Computed values

Crystal, Symmetry, Case, Theory, Remark, Result
Hg5S3Se2, Cm, -, DFT (r2SCAN), -, min. Hg–1NN distance 2.562 Å; maximum first-shell Hg–neighbour separation r_max 2.682 Å
Cd5HgS3Te3, Cm, -, hybrid DFT (HSE06), -, min. Hg–1NN distance 2.617 Å; maximum first-shell Hg–neighbour separation r_max 2.784 Å
Cd4HgSe3Te2, Cm, -, DFT (r2SCAN), -, min. Hg–1NN distance 2.690 Å; maximum first-shell Hg–neighbour separation r_max 2.709 Å
GaHgSe2, I4/mcm, 4 GPa, DFT (r2SCAN), doubtful, min. Hg–1NN distance 3.057 Å